{"formula": "Hf2NbN3", "sg": "I4/mmm", "xc": "r²SCAN", "volume [Å³ per atom]": 11}